Computed values

Formula	Symmetry	System	Functional	Remark	Result
wurtzite AlN	P63mc	Os on Al's site, charge +2, spin 1/2, about Cs symmetry, nucleus: N with 1 Os at 1.94 Å and 3 Al at 1.94 to 1.95 Å, 1.94 Å from the atom with the most spin	PBEsol on HSE06 geometries	-	¹⁴N Fermi contact hyperfine constant -0.53 MHz; axial part b of the ¹⁴N hyperfine interaction (A∥ = a_iso + 2b) 1.47 MHz; Voronoi atomic spin population ρ 0.026 electrons
GaN(10-10) terminated by one NH2 per top Ga and one H per top N, after NH2→Cl substitution of 2.0 per nm²	-	reaction NH2(surface) + HCl(g) → Cl(surface) + NH3(g), 0.99 nm² supercell	HSE06//r²SCAN+rVV10	not checked against measurements	coverage-averaged reaction energy, 0 → this coverage -1.15 eV; average ΔE of reaction over the coverage range from 1.0 per nm² to the present coverage -1.15 eV